First-principles data

[r2SCAN+rVV10] bare amorphous HfO2, reaction [C6H6N]* + Ru(tmm)(CO)3 → [C6H6N]Ru(tmm)(CO)2* + CO (Ru(tmm)(CO)3 = tricarbonyl(trimethylenemethane)ruthenium) at a full inhibitor layer of aniline (bound by aniline → C6H6N* + H*; 1.7 per nm²), 1.19 nm² cell (remark: not checked against measurements; an unconfirmed saddle; one patch of a glass that a learned potential made): apparent barrier (transition state vs. separated reactants) = 1.50 eV, Ea from the adsorbed state = 2.27 eV
[transition-state theory on r2SCAN+rVV10] clean TiN (100) facet, reaction [CH3O3S]* + Ru(EtCp)2 → EtCp* + [CH3O3S]Ru(EtCp)* (Ru(EtCp)2 = bis(ethylcyclopentadienyl)ruthenium) at a full inhibitor layer of methanesulfonic acid (bound by MeSO3H → CH3SO3* + ½ H2; 5.6 per nm²), less one molecule per cell,, in-plane cell area 1.78 nm², pressure of the gas 10 Pa (remark: not checked against measurements; a lower path may exist; from a constrained structure, not a true saddle; the final products' energy is unknown; with estimated vibrations): log₁₀ of the net reaction rate per surface site (s⁻¹) at 150 °C, side reactions ignored = -76.5, log₁₀ of the net reaction rate per surface site (s⁻¹) at 250 °C, side reactions ignored = -62.0, log₁₀ of the net reaction rate per surface site (s⁻¹) at 350 °C, side reactions ignored = -52.2
[transition-state theory on HSE06-D3(BJ)//r2SCAN+rVV10] methylated amorphous SiO2 (a model of SiOCH), with 2.8 Si-CH3 and 1.4 OH per nm², carrying the product of O-H* + Mo(NMe2)4 → O-Mo(NMe2)3* + HNMe2, reaction Mo(NMe2)3* + H2 → MoH(NMe2)2* + HNMe2, in-plane cell area 1.45 nm², pressure of the gas 10 Pa (remark: not checked against measurements; one patch of a glass that a learned potential made; the reference surface isn't in its lowest form; the reference surface relaxed to a lower form; the slab may have a lower form): log10 of the reaction probability per impingement at T = 250 °C = -13.5
[r2SCAN+rVV10] bare Ru(0001), reaction Ni(dmap)2 → Ni(dmap)* + dmap* (Ni(dmap)2 = bis(1-dimethylamino-2-propoxo)nickel), 1.57 nm² cell (remark: this method missed its lab check on barriers; the saddle may be that of another motion): apparent barrier (transition state vs. separated reactants) = -3.19 eV
[transition-state theory on optB88-vdW//r2SCAN+rVV10] amorphous MoO3 with 4.1 × 10¹⁴ OH/cm² (model of Mo native oxide), reaction O-H* + Ru(EtCp)2 → O-Ru(EtCp)* + EtCpH (Ru(EtCp)2 = bis(ethylcyclopentadienyl)ruthenium) at a full inhibitor layer of ethanol (bound by EtOH + OH* → C2H5O* + H2O; 3.4 per nm²), less one molecule per cell,, in-plane cell area 1.46 nm², pressure of the gas 10 Pa (remark: not checked against measurements; from a constrained structure, not a true saddle; one patch of a glass that a learned potential made; the adsorbed precursor is ionized, so this holds only at about one per cell; with estimated vibrations): log10 of the rate constant from the adsorbed state in s⁻¹ at 250 °C = -1.1
[HSE06-D3(BJ)//r2SCAN+rVV10] amorphous Si3N4 bearing 4.3 fluorine atoms and 4.3 NH groups per square nanometer, reaction N-H* + Mo(PhEt)2 → N-Mo(PhEt)(PhEt·H)* (Mo(PhEt)2 = bis(ethylbenzene)molybdenum), slab cell with a surface area of 1.16 nm² (remark: r2SCAN+rVV10 missed its lab check on barriers; a lower path may exist; crowded by its periodic images; its edge-sharing tetrahedra may be unusually reactive; one patch of a glass that a learned potential made; the slab has a lower form): Ea from the adsorbed state = 2.20 eV
[r2SCAN+rVV10] clean (110) facet of W, reaction Mo(cht)(CO)3 → C10H7MoO3* + H* (by C-H scission; Mo(cht)(CO)3 = tricarbonyl(cycloheptatriene)molybdenum) at a full inhibitor layer of aniline (bound by aniline → C6H6N* + ½ H2; 2.7 per nm²), slab cell with a surface area of 1.48 nm² (remark: not checked against measurements): adsorbed-product state energy with respect to the isolated reactants = -0.04 eV
[transition-state theory on optB88-vdW//r2SCAN+rVV10] clean (0001) facet of Co, H2O adsorbed on a full inhibitor layer of acetylacetone (enol) (bound by Hacac → C5H7O2* + ½ H2; 2.7 per nm²), slab cell with a surface area of 1.47 nm² (remark: r2SCAN+rVV10 missed its lab check on layers' densities and losses): Arrhenius desorption activation energy of the intact molecule at 250 °C = 0.24 eV, log10 of the first-order rate constant for molecular desorption in s⁻¹ at 150 °C = 11.5, log10 of the first-order rate constant for molecular desorption in s⁻¹ at 250 °C = 12.0, log10 of the first-order rate constant for molecular desorption in s⁻¹ at 350 °C = 12.4, log10 of the first-order rate constant for molecular desorption in s⁻¹ at 450 °C = 12.6